Computed values

r2SCAN predicts that Mg3Ga9Al2 (space group Immm) has a main component V_zz of the EFG tensor at Al of 0.80 ×10²¹ V/m², an asymmetry parameter η of the Al EFG tensor of 0.36, an abs(C_Q) for Al of 2.82 MHz and an Al NQR frequency ν_NQR (highest line) of 0.827 MHz.
r2SCAN predicts that NaAgGeF6 (space group P-31c) has a main component V_zz of the EFG tensor at Na of 0.79 ×10²¹ V/m², an asymmetry parameter η of the Na EFG tensor of 0.00, an abs(C_Q) for Na of 1.99 MHz, a Na NQR frequency ν_NQR (highest line) of 0.996 MHz, a main component V_zz of the EFG tensor at Ag of 1.62 ×10²¹ V/m² and an asymmetry parameter η of the Ag EFG tensor of 0.00.
r2SCAN gives HoRu3B2 (space group P6/mmm) a main component V_zz of the EFG tensor at Ru of -6.79 ×10²¹ V/m², an asymmetry parameter η of the Ru EFG tensor of 0.76, an abs(C_Q) for Ru of 75.6 MHz, a Ru NQR frequency ν_NQR (highest line) of 20.8 MHz, a main component V_zz of the EFG tensor at B of -0.18 ×10²¹ V/m² and an asymmetry parameter η of the B EFG tensor of 0.00.
r2SCAN predicts that MnFe3Co8Ga4 (space group R-3m) has a main component V_zz of the EFG tensor at Mn of -0.05 ×10²¹ V/m², an asymmetry parameter η of the Mn EFG tensor of 0.00, an abs(C_Q) for Mn of 0.436 MHz and a Mn NQR frequency ν_NQR (highest line) of 0.131 MHz.
r2SCAN predicts that Ni4RuAl5 (space group P4/mmm) has a main component V_zz of the EFG tensor at Ru of 5.57 ×10²¹ V/m², an asymmetry parameter η of the Ru EFG tensor of 0.00, an abs(C_Q) for Ru of 61.9 MHz and a Ru NQR frequency ν_NQR (highest line) of 18.6 MHz.
r²SCAN+rVV10 gives BaAu2BiAs (space group P21/m) a main component V_zz of the EFG tensor at Ba of -1.92 ×10²¹ V/m², an asymmetry parameter η of the Ba EFG tensor of 0.82, an abs(C_Q) for Ba of 10.9 MHz, a Ba NQR frequency ν_NQR (highest line) of 6.05 MHz, a main component V_zz of the EFG tensor at Bi of -49.4 ×10²¹ V/m² and an asymmetry parameter η of the Bi EFG tensor of 0.27.
r2SCAN gives La4RuAg (space group F-43m) a main component V_zz of the EFG tensor at Ru of 5.60 ×10²¹ V/m², an asymmetry parameter η of the Ru EFG tensor of 0.00, an abs(C_Q) for Ru of 62.3 MHz, a Ru NQR frequency ν_NQR (highest line) of 18.7 MHz, a main component V_zz of the EFG tensor at Ag of -4.00 ×10²¹ V/m² and an asymmetry parameter η of the Ag EFG tensor of 0.00.
r²SCAN+rVV10 gives CsLiTlI3 (space group Cmcm) a main component V_zz of the EFG tensor at Cs of 0.21 ×10²¹ V/m², an asymmetry parameter η of the Cs EFG tensor of 0.44, an abs(C_Q) for Cs of 0.017 MHz, a Cs NQR frequency ν_NQR (highest line) of 0.004 MHz, a main component V_zz of the EFG tensor at Li of -0.062 ×10²¹ V/m² and an asymmetry parameter η of the Li EFG tensor of 0.21.
r2SCAN gives Ba2LaBiO6 (space group P21/c) a main component V_zz of the EFG tensor at Ba of -7.36 ×10²¹ V/m², an asymmetry parameter η of the Ba EFG tensor of 0.16, an abs(C_Q) for Ba of 42.0 MHz, a Ba NQR frequency ν_NQR (highest line) of 21.1 MHz, a main component V_zz of the EFG tensor at La of -2.53 ×10²¹ V/m² and an asymmetry parameter η of the La EFG tensor of 0.79.
r2SCAN gives EuPdIn (space group Pnma) a main component V_zz of the EFG tensor at Eu of 6.52 ×10²¹ V/m², an asymmetry parameter η of the Eu EFG tensor of 0.18, an abs(C_Q) for Eu of 142 MHz, a Eu NQR frequency ν_NQR (highest line) of 42.4 MHz, a main component V_zz of the EFG tensor at Pd of 9.06 ×10²¹ V/m² and an asymmetry parameter η of the Pd EFG tensor of 0.49.
r²SCAN+rVV10 predicts that C18H14BrN3O2 (space group P-1) has a main component V_zz of the EFG tensor at Br of 74.5 ×10²¹ V/m², an asymmetry parameter η of the Br EFG tensor of 0.14, an abs(C_Q) for Br of 556 MHz and a Br NQR frequency ν_NQR (highest line) of 279 MHz.
r2SCAN predicts that Ag2Zn(CO3)2 (space group R-3) has a main component V_zz of the EFG tensor at C of 2.87 ×10²¹ V/m², an asymmetry parameter η of the C EFG tensor of 0.00, a main component V_zz of the EFG tensor at O of -12.3 ×10²¹ V/m², an asymmetry parameter η of the O EFG tensor of 1, an abs(C_Q) for O of 7.64 MHz and an O NQR frequency ν_NQR (highest line) of 2.02 MHz.
r2SCAN predicts that EuAl4S7 (space group Pmn21) has a main component V_zz of the EFG tensor at Eu of -6.67 ×10²¹ V/m², an asymmetry parameter η of the Eu EFG tensor of 0.03, an abs(C_Q) for Eu of 146 MHz and a Eu NQR frequency ν_NQR (highest line) of 43.7 MHz.
r²SCAN+rVV10 gives C10H10Cl2N6O2Zn (space group P21/m) a main component V_zz of the EFG tensor at Zn of -4.52 ×10²¹ V/m², an asymmetry parameter η of the Zn EFG tensor of 0.02, an abs(C_Q) for Zn of 13.3 MHz, a Zn NQR frequency ν_NQR (highest line) of 4.00 MHz, a main component V_zz of the EFG tensor at O of -13.8 ×10²¹ V/m² and an asymmetry parameter η of the O EFG tensor of 0.45.
r2SCAN predicts that Cs2PbF4 (space group I4/mmm) has a main component V_zz of the EFG tensor at Cs of -5.86 ×10²¹ V/m², an asymmetry parameter η of the Cs EFG tensor of 0.00, an abs(C_Q) for Cs of 0.486 MHz, a Cs NQR frequency ν_NQR (highest line) of 0.104 MHz, a main component V_zz of the EFG tensor at Pb of -5.21 ×10²¹ V/m² and an asymmetry parameter η of the Pb EFG tensor of 0.00.
r²SCAN+rVV10 predicts that C16H15NO3 (space group P-1) has a main component V_zz of the EFG tensor at N of -10.9 ×10²¹ V/m², an asymmetry parameter η of the N EFG tensor of 0.06, an abs(C_Q) for N of 5.41 MHz and a N NQR frequency ν_NQR (highest line) of 4.14 MHz.
r²SCAN+U gives BaMgWF7 (space group P21/c) a main component V_zz of the EFG tensor at Ba of 5.10 ×10²¹ V/m², an asymmetry parameter η of the Ba EFG tensor of 0.82, an abs(C_Q) for Ba of 29.1 MHz, a Ba NQR frequency ν_NQR (highest line) of 16.1 MHz, a main component V_zz of the EFG tensor at Mg of -1.05 ×10²¹ V/m² and an asymmetry parameter η of the Mg EFG tensor of 0.38.
r²SCAN+rVV10 gives Ti(N3)Cl3 (space group P-1) a main component V_zz of the EFG tensor at Ti of 2.74 ×10²¹ V/m², an asymmetry parameter η of the Ti EFG tensor of 0.82, an abs(C_Q) for Ti of 16.4 MHz and a Ti NQR frequency ν_NQR (highest line) of 3.25 MHz.
r2SCAN predicts that MgPdIn (space group I4mm) has a main component V_zz of the EFG tensor at Mg of 0.39 ×10²¹ V/m², an asymmetry parameter η of the Mg EFG tensor of 0.00, an abs(C_Q) for Mg of 1.87 MHz, a Mg NQR frequency ν_NQR (highest line) of 0.561 MHz, a main component V_zz of the EFG tensor at Pd of -2.12 ×10²¹ V/m² and an asymmetry parameter η of the Pd EFG tensor of 0.00.
r2SCAN predicts that sodalite-type strontium sulfoaluminate (space group I-43m) has a main component V_zz of the EFG tensor at Sr of 7.55 ×10²¹ V/m², an asymmetry parameter η of the Sr EFG tensor of 0.00, an abs(C_Q) for Sr of 55.7 MHz, a Sr NQR frequency ν_NQR (highest line) of 9.28 MHz, a main component V_zz of the EFG tensor at Al of 1.57 ×10²¹ V/m² and an asymmetry parameter η of the Al EFG tensor of 0.00.
r2SCAN predicts that V4NiGa (space group Cmmm) has a main component V_zz of the EFG tensor at Ni of 3.40 ×10²¹ V/m², an asymmetry parameter η of the Ni EFG tensor of 0.44, an abs(C_Q) for Ni of 13.3 MHz, a Ni NQR frequency ν_NQR (highest line) of 6.87 MHz, a main component V_zz of the EFG tensor at Ga of -5.96 ×10²¹ V/m² and an asymmetry parameter η of the Ga EFG tensor of 0.81.
r²SCAN+rVV10 predicts that indium monofluoride (InF) (space group Pbcm) has a main component V_zz of the EFG tensor at In of -10.4 ×10²¹ V/m², an asymmetry parameter η of the In EFG tensor of 0.12, an abs(C_Q) for In of 195 MHz, an In NQR frequency ν_NQR (highest line) of 32.4 MHz, a main component V_zz of the EFG tensor at F of 3.57 ×10²¹ V/m² and an asymmetry parameter η of the F EFG tensor of 0.22.
r²SCAN+rVV10 gives Ba3CaY3Te8 (space group R-3m) a main component V_zz of the EFG tensor at Ba of 3.66 ×10²¹ V/m², an asymmetry parameter η of the Ba EFG tensor of 0.95, an abs(C_Q) for Ba of 20.9 MHz, a Ba NQR frequency ν_NQR (highest line) of 11.9 MHz, a main component V_zz of the EFG tensor at Ca of 0.19 ×10²¹ V/m² and an asymmetry parameter η of the Ca EFG tensor of 0.00.
r²SCAN+U+rVV10 predicts that Na3Li3CoBr8 (space group R-3m) has a main component V_zz of the EFG tensor at Na of -0.26 ×10²¹ V/m², an asymmetry parameter η of the Na EFG tensor of 0.32, an abs(C_Q) for Na of 0.666 MHz, a Na NQR frequency ν_NQR (highest line) of 0.339 MHz, a main component V_zz of the EFG tensor at Li of 0.008 ×10²¹ V/m² and an asymmetry parameter η of the Li EFG tensor of 0.68.